{"compound": "RuAgO4", "space_group": "P-1", "method": "r2SCAN", "DOS near EF (about ±0.4 eV) [states/eV per atom]": 0.440}